Computed values

Crystal	Space group	Case	Functional	Result
Ba3Pd8Hg	R3m, #160	-	r2SCAN	density 9.66 g/cm³; energy above competing phases -15 meV/atom; cohesive energy 3.85 eV/atom; states at Fermi level 0.25 per eV per atom
Pb8Bi9Te9	Amm2	no spin	r2SCAN+rVV10	density 8.69 g/cm³; cohesive energy 2.98 eV/atom; states at Fermi level 0.13 per eV per atom
MgZnS2	P3m1, #156	-	r2SCAN	net magnetic moment 0.0 μB/atom
RbYO2	R-3m	-	r2SCAN	binding energy of a hydrogen-like donor 74.68 meV; orbital radius of a hydrogen-like donor 7.1 Å; static permittivity that screens a point charge 13.8
Li8Ge2TeSe7	Pmn21	-	the study of doping limits (r2SCAN+rVV10, against HSE06's band edges)	n-type doping limit below the conduction-band bottom 0.65 eV; p-type doping limit above the valence-band top 0.88 eV; lower doping limit 0.65 eV
Pb3Ti2W2O13	Fmm2, #42	-	r2SCAN+rVV10	density 8.69 g/cm³; energy above competing phases 89 meV/atom; cohesive energy 5.98 eV/atom
MgZn3Se4	P-43m, #215	-	r2SCANh	computed band gap 2.7 eV
SrCaScGaO5	Cm, #8	-	HSEsol	net magnetic moment 0.0 μB/atom